Si4SeS7 in C2 | HSE | computed bandgap: 2.37 eV
In31MoSe40S8 in P1 | r2SCAN+rVV10 | total magnetic moment per atom: 0.00 μB per atom
(100)-oriented Hg₁₀GeTcSe₄S₈ surface in P1, triclinic | r2SCAN+rVV10 | surface energy γ: 0.24 J/m^2
PbMgSe₂ in R3̄m, rhombohedral | r2SCAN+rVV10 | theoretical density: 6.58 g/cm3 | decomposition energy ΔEd (compound minus competing phases): 49 meV/atom | cohesive energy per atom: 3.60 eV/atom
PbCu₄Co₆Mn₂O₁₆ in C2/m, monoclinic | r2SCAN+U | compression modulus: 124 GPa
Th2O3Te in P4/nmm | r2SCAN+rVV10 | average surface energy γ_avg of the Wulff particle: 0.48 J/m^2 | proportion of the equilibrium particle surface occupied by the dominant facet type: 75 % | flatness of the equilibrium crystal shape: 5.89 | particle elongation (Gibbs–Wulff construction): 1 | equilibrium crystal shape (ECS) sphericity Ψ: 0.58 | E_f of a 5 nm nanoparticle: -3.466 eV/atom
(21̄1̄3)-oriented Li₆WO₆ surface in R3̄, rhombohedral | GGA-PBEsol | surface energy γ: 0.70 J/m^2
KLa₃Hf₄Sb₂Te₂O₂₄ in P3̄, trigonal | r²SCAN | shear modulus G: 42 GPa | modulus of elasticity: 109 GPa
Ga₄AlN₅ in Cmc2₁, orthorhombic | the study of doping limits (r2SCAN+rVV10, against HSE06's band edges) | p-type dopability limit above the valence band edge: 0.19 eV | CBM energy minus n-type Fermi-level pinning energy: -0.90 eV
BaSr₃O₄ in Pm3̄m, cubic | r²SCAN | theoretical density: 5.26 g/cm3 | decomposition energy ΔEd (compound minus competing phases): 43 meV/atom | cohesive energy per atom: 5.23 eV/atom
Sr5Ge3 in I4/mcm, (112) surface | RPBE (remark: on (112), C next to Sr, H to Ge and Sr) | Ea(CH₄(g) dissociative adsorption, RPBE): 1.10 eV | CH₄ dissociation TS energy (RPBE): 1.10 eV | RPBE dissociative adsorption energy of CH₄ (adjacent fragments): 0.30 eV
NiNb6S14 in R3 | r2SCAN+rVV10 | total magnetic moment per atom: 0.00 μB per atom
PbSc₄Hf₂O₁₂ in P1̄, triclinic | r²SCAN | theoretical density: 6.90 g/cm3 | decomposition energy ΔEd (compound minus competing phases): 24 meV/atom
Na2LiNbO4 in P2/c, (10-1) surface | r²SCAN | surface energy γ: 0.68 J/m^2
LiCaLaWO6 in Pc | r²SCAN | V/N: 12.2 A^3/atom
(11̄0)-oriented Cu₂Te₂Se surface in P1̄, triclinic | r²SCAN | work function φ: 4.92 eV